First-principles data

Ti3Te4 (R-3m) / PBEsol+DMFT / largest lasting moment of a d shell in the paramagnet 1.329 μB / largest instantaneous moment of a d shell 2.011 μB / mass enhancement of the quasiparticles 1.920